Task: estimate the DFT-PBE result for a polycrystal of Cu + 0.17% Nb with 60 nm grains separated by Σ5(310) boundaries.
Answer: activation energy for diffusion of matrix atoms in the solute-covered GB 1.41 eV and seg. energy -1.40 eV

Q: What does DFT-PBE give for a polycrystal of Cu + 0.14% Zr with 120 nm grains separated by Σ5(310) boundaries?
A: The activation energy for diffusion of matrix atoms in the solute-covered GB is 1.36 eV and the seg. energy is -1.80 eV.

Task: estimate the DFT-PBE result for Cu with 0.41% Zr, 30 nm grains and Σ5(310) boundaries.
Answer: activation energy for diffusion of matrix atoms in the solute-covered GB 1.36 eV and seg. energy -1.80 eV

Task: estimate the VASP (PBEsol) with Borisov's relation result for Al with 0.3% Ca, 46 nm grains and Σ5(310) boundaries.
Answer: activation energy for diffusion of matrix atoms in the solute-covered GB 1.31 eV, in-grain solute concentration c<sub>g</sub> 0.024 at%, seg. energy -1.36 eV and log₁₀ of the lifetime τ in hours 3.61

Q: What does PBE saddle and defect formation energies give for a polycrystal of Al + 0.15% Ca with 200 nm grains separated by Σ5(310) boundaries?
A: The activation energy for diffusion of matrix atoms in the solute-covered GB is 0.984 eV.

Task: estimate the DFT code (PBE) with saddles result for a polycrystal of Al + 0.3% Y with 50 nm grains separated by Σ5(310) boundaries.
Answer: activation energy for diffusion of matrix atoms in the solute-covered GB 1.13 eV, in-grain solute concentration c<sub>g</sub> 0.045 at%, seg. energy -1.39 eV and log₁₀ of the lifetime τ in hours 3.54

Task: estimate the VASP (PBEsol) with Borisov's relation result for Cu with 0.15% Y, 120 nm grains and Σ5(310) boundaries.
Answer: activation energy for diffusion of matrix atoms in the solute-covered GB 1.83 eV, in-grain solute concentration c<sub>g</sub> 0.056 at%, seg. energy -2.13 eV and log₁₀ of the lifetime τ in hours 6.43

Task: estimate the DFT-PBE result for Cu with 0.07% In, 120 nm grains and Σ5(310) boundaries.
Answer: activation energy for diffusion of matrix atoms in the solute-covered GB 1.08 eV and seg. energy -0.940 eV

Task: estimate the DFT-PBE result for a polycrystal of Cu + 0.22% Y with 60 nm grains separated by Σ5(310) boundaries.
Answer: activation energy for diffusion of matrix atoms in the solute-covered GB 0.986 eV and seg. energy -2.18 eV